Calculated properties

At the DFT (r2SCAN) level, La₆C₂NS₃ (space group C2/m) shows a mean Bader charge (La) of 1.70 e, a mean Bader charge (C) of -2.06 e, a mean Bader charge (N) of -1.85 e and a mean Bader charge (S) of -1.41 e.